DFT results

- an O vacancy near the interface of HfO2 on GaAs(110), 2.0 Å into the amorphous HfO2 from interface 1, the upper (110) face of GaAs against HfO2, at a site bonded to 3 Hf: TASK (remark: one site in one model; the same calculation in HSE06 missed its lab check) +1/0 CTL relative to the GaAs VBM 0.47 eV
- a-InGaZnO4 surface at a coverage of 6.9 OH/nm², band of the O-H stretch of OH bonded to Ga and In (one mode per cell) at the reacting site after the step O-H* + O-SiH2(NHtBu)* → (O)2SiH2* + tBuNH2 (earlier: SiH2(NHtBu)2 binds at O-H and loses NHtBu as tBuNH2), simulation cell of 1.2 nm²: DFT (PBEsol) (remark: not checked against measurements; one small patch, and a learned potential made the glass; the product may have lower forms; rough, from few k-points) IR intensity per cell summed over both in-plane directions 45 km/mol
- H at an interstitial site in amorphous In-Sb oxide (In:Sb = 5:1 at. ratio), q = -1, hydroxyl site: O coordinated by Sb (2.01 Å), Sb (2.25 Å), next O 1.47 Å away from H: r2SCAN meta-GGA (remark: a learned potential made the glass; this method's wavenumbers just missed their lab check) harmonic O-H stretching frequency 2588 cm^-1, R_O-H 1.025 Å, Bader charge of H 0.64 e
- hexagonal gallium(III) nitride, vacant Ga site neighboring a Mn-on-Ga substitution (Va_{Ga}–Mn_{Ga}), charge +2, spin 5/2, about Cs symmetry, nucleus: Mn with 4 N at 1.68 to 1.87 Å, part of the defect and with the most spin: r²SCAN on HSE06 geometries (remark: a state with opposed spins is lower; the ground state is unsure) atomic spin population (Voronoi partitioning) 1.959 electrons
- HfZrO4 (HZO) (#7), N interstitial (N_{i}), spin magnetic moments of 1 and 0 μB in charge states +2 and +1, respectively, metastable in charge state +1: DD-r²SCAN (remark: from an extrapolated curve; such barriers missed their lab check, and real ones can be far lower) ΔE_b for electron capture, q = +2 (classical, from potential energy curves along the configuration coordinate) 1.29 eV
- bare NiSi(010), in the setting Pnma, whose b is the shortest axis, N atom (bonded to 2 C and Ta) of intact adsorbed Ta(NtBu)(NEt2)3, coverage 0.44 per nm²: PBEsol ΔSCF on r²SCAN+rVV10 geometries (remark: its lab check passed, but had no case like this; the thin slab distorts; the surface is metastable, as it has a lower form) N 1s core-level binding energy relative to E_F (calibrated against one experimental peak) 398.74 eV
- rock salt-type AlN:Sr,Ti (12.5% Sr, 12.5% Ti, relative to all cations), zero stress, one Al36Sr6Ti6N48 special quasirandom structure (SQS): r²SCAN+rVV10 average Bader charge per Al atom 2.50 e, average Bader charge per Ti atom 2.04 e, average Bader charge per Sr atom 1.41 e, average Bader charge per N atom -2.31 e
- amorphous In-Ga-Zn oxide (In:Ga:Zn = 2:1:2), In atom (bonded to 5 O; to 4 O without the defect; 2.92 Å from the defect) at interstitial H (charge -1; as a hydroxyl; nearest metals Ga at 2.3 Å, Zn at 2.4 Å, In at 2.9 Å, Zn at 3.1 Å and In at 3.3 Å): r2SCAN meta-GGA (remark: not checked against measurements; a learned potential made the glass; the structure isn't a minimum in HSE06; metals trap two of the electrons, and in HSE06 such forms are almost never as stable as charge +1; includes a lasting rearrangement of the glass; without the cell's charged background, about 0.2 eV higher per unit of positive charge; with the core hole its sign may differ) initial-state chemical shift of the In 1s binding energy from its mean in the defect-free film 0.05 eV, ΔE_B(In 1s, initial state) with respect to the same site in the defect-free cell 0.38 eV